Calculated properties

Calculations on a (1 0 1) slab of Sr₃Au₂Sn [P4/mmm, no. 123] (film 3.6 angstroms in thickness) with DFT (r2SCAN) yield a mean NN distance of 3.103 angstrom, a slab thickness between the outermost nuclei of 3.035 angstrom and a minimum nearest-neighbour distance of 3.060 angstrom. Calculations on a (101̄1) slab of Fe₈Al₃ [R3̄m, no. 166] (film 6.9 angstroms in thickness) with DFT-PBEsol yield a mean NN distance of 2.365 angstrom, a slab thickness between the outermost nuclei of 6.464 angstrom and a minimum nearest-neighbour distance of 2.304 angstrom. With hybrid DFT (HSE06), we obtain for a (112̄0) slab of BaSrPBr [R3m, no. 160] (film 4.5 angstroms in thickness) a mean NN distance of 2.924 angstrom, a slab thickness between the outermost nuclei of 2.212 angstrom and a minimum nearest-neighbour distance of 2.843 angstrom. With DFT (r2SCAN), we obtain for the (100) surface of NbWMo3 [I4mm] (11.1 Å film) a mean NN distance of 2.666 angstrom, a slab thickness between the outermost nuclei of 9.381 angstrom and a minimum nearest-neighbour distance of 2.561 angstrom.